Computed values

[r2SCAN] amorphous In-Ga-Zn-O (In:Ga:Zn = 2:3:1), O atom (bonded to 1 In and 2 Ga; 2.60 Å from the defect) at an O vacancy with one H 2.1 Å away (charge -1; as H on metal; the missing O was bonded to 1 In and 2 Ga; the metals nearest to the vacant site are Ga at 1.6 Å, Ga at 1.6 Å, In at 2.3 Å, Ga at 3.5 Å and Ga at 3.8 Å) (remark: such values missed their lab check; a learned potential made the glass; metals trap two of the electrons, and in HSE06 such forms are almost never as stable as charge +1): nuclear quadrupole coupling constant C_Q of ¹⁷O = 4.64 MHz, η (EFG) = 0.34